{"formula": "Sc2TiInO6", "sg": "R3", "xc": "r2SCAN meta-GGA", "net spin moment [Bohr magnetons per atom]": 0.1}
{"formula": "AgBr3", "sg": "No. 166", "xc": "r2SCAN meta-GGA", "average volume per atom [Å^3/atom]": 31}
{"formula": "AgNCO", "sg": "No. 160", "case": "cell parameters taken from NaNCO", "xc": "GW (G₀W₀@PBE)", "theoretical bandgap [eV]": 3.5}
{"formula": "Sc4SnSe3", "sg": "No. 65", "xc": "r2SCAN meta-GGA", "bulk modulus K [GPa]": 78}
{"formula": "AgLi2LaBi2", "sg": "No. 164", "xc": "DFT (PBEsol)", "heat of formation [eV atom⁻¹]": -0.6}
{"formula": "CoPtCu5", "sg": "No. 8", "xc": "DFT (PBEsol)", "density of states within about 0.2 eV of the Fermi energy [states/eV per atom]": 0.716, "spin polarization near the Fermi level [%]": -53.28, "maximum spin magnetic moment on a single atom [μB]": 1.581}
{"formula": "Mn3FeNi4", "sg": "No. 123", "xc": "TASK", "net spin moment [Bohr magnetons per atom]": 2.2}
{"formula": "Li3GaN2", "sg": "No. 206", "case": "(110) plane strained biaxially by -2%", "xc": "r2SCAN meta-GGA", "remark": "without LO-TO splitting", "ω_max(Γ) [cm-1]": 789}